Calculated properties

Q: What does r²SCAN give for substitutional Si on W sites at the WSi2(110)/TiN(111) interface (tetragonal WSi2, N-terminated TiN) (Γ = 1/0.71 nm⁻² (antisite atoms), 4:9 surface-cell registry, azimuthal rotation 0.2°, TiN strained 1.2% and 0.4%) (remark: not checked against measurements; an idealized interface, with no sites tried inside the TiN)?
A: The free-surface segregation energy from a substitutional site in bulk WSi2 (negative if bound) (antisite atom on the TiN fracture surface) is -7.81 eV.